Simulation summary

Task: estimate the DFT-PBEsol result for ZrSnO4 (Cmmm).
Answer: lowest q = 0 optical phonon frequency ν_opt (minus sign if imaginary) 118.3 cm-1, average ε_∞ 4.724 and long-wavelength refractive index n_∞ averaged over polarisation directions 2.173

Task: estimate the PET-OMat-S (machine-learned potential) result for a 2D slab of stannous selenide (SnSe).
Answer: lowest q = 0 optical phonon frequency ν_opt (minus sign if imaginary) 46.41 cm-1

Task: estimate the PET-MAD-S 1.6 (machine-learned potential) result for ZnSnSb2 (I-42d) (+1.6% uniaxial strain along [001]).
Answer: lowest q = 0 optical phonon frequency ν_opt (minus sign if imaginary) 58.28 cm-1

Q: What does MEAM (force field) give for MnCo3 (Pmmm)?
A: The lowest q = 0 optical phonon frequency ν_opt (minus sign if imaginary) is 131.7 cm-1.

Task: estimate the GFN1-xTB (tight binding) result for ordered Ga0.5Al0.5P (P3m1).
Answer: lowest q = 0 optical phonon frequency ν_opt (minus sign if imaginary) 82.21 cm-1

Task: estimate the DFT-PBE result for YAgO2 (P63/mmc) (+3.6% (0001) biaxial strain, out-of-plane dimension fixed).
Answer: lowest q = 0 optical phonon frequency ν_opt (minus sign if imaginary) 38.18 cm-1, average ε_∞ 4.786, long-wavelength refractive index n_∞ averaged over polarisation directions 2.188 and linear birefringence (e-ray index minus o-ray index) -0.030

Q: What does SevenNet-l3i5 (machine-learned potential) give for AgTiS2 (R3m)?
A: The lowest q = 0 optical phonon frequency ν_opt (minus sign if imaginary) is 10.98 cm-1.

Q: What does SevenNet-l3i5 (machine-learned potential) give for TlAl2 (P-3m1) (remark: doubtful: it relaxed to a cell whose proportions differ from the given one's by over 8%)?
A: The lowest q = 0 optical phonon frequency ν_opt (minus sign if imaginary) is 27.23 cm-1.

Task: estimate the PBEsol+D3 result for S (P3221).
Answer: lowest q = 0 optical phonon frequency ν_opt (minus sign if imaginary) 24.22 cm-1

Task: estimate the PET-OMAD-S+D3(BJ) (machine-learned potential) result for CdSnS2 (R3m).
Answer: lowest q = 0 optical phonon frequency ν_opt (minus sign if imaginary) 43.91 cm-1

Q: What does MACE-MPA-0 (machine-learned potential) give for ZrNb5C6 (C2/m)?
A: The lowest q = 0 optical phonon frequency ν_opt (minus sign if imaginary) is 135.6 cm-1.

Q: What does CHGNet 0.3.0+D3(BJ) (machine-learned potential) give for Sc2AlN3 (P-3m1) (+1.6% uniaxial strain along [0001], other dimensions held)?
A: The lowest q = 0 optical phonon frequency ν_opt (minus sign if imaginary) is 120.0 cm-1.